DFT results

With r2SCAN, we obtain for N substituting for O (site 5 of 5) in Ag2Nb4O11 (space group R3c) (1 in 22) a substitutional energy of 5.02 eV.
Calculations on As substituting for Te in 2H-MoTe2 (space group P63/mmc) (1 in 16) with rev-vdW-DF2 (remark: doubtful) yield a substitutional energy of 0.71 eV.
With LDA, we obtain for substitutional P on the Te site in a sheet of Bi1 Sb1 Se2 Te1 (1 out of 7) (remark: doubtful: it includes the strain energy of another functional's geometry) a substitutional energy of 1.37 eV.
With PBEsol, we obtain for substitutional Zr on the In site in Au1 In1 Te2 (space group P3m1) (1 out of 9) a substitutional energy of -0.17 eV.
With PBEsol, we obtain for substitutional vanadium on the Ti site in ordered Zr0.5Ti0.5O2 (space group Pmma) (1 out of 8) a substitutional energy of 2.57 eV.
Calculations on substitutional Sc on the Hf site in ordered Zr0.5Hf0.5O2 (space group P-4m2) (1 out of 4) with SevenNet-l3i5+D3(BJ) (machine-learned potential) yield a substitutional energy of 2.61 eV.
With PET-OMat-S (machine-learned potential), we obtain for Ca substituting for Gd in GdYSb2 (space group R-3m) (1 in 7) a substitutional energy of 0.73 eV.
Calculations on substitutional Pb on the As site (next to 3 Hf and 6 Ru) in As2 Hf3 P1 Ru3 (space group P3) (1 out of 6) with PET-OMat-S (machine-learned potential) yield a substitutional energy of 2.47 eV.